Calculated properties

CdO4Zn3 (Pm-3m) | optB88-vdW (remark: doubtful: the cell and its end members may not have kept one structure) | mixing enthalpy with respect to Fm-3m CdO and Fm-3m ZnO: 93.84 meV per atom
CdO2Zn (P4/mmm) | PBE (remark: doubtful: the cell and its end members may not have kept one structure) | mixing enthalpy with respect to Fm-3m CdO and Fm-3m ZnO: 101.8 meV per atom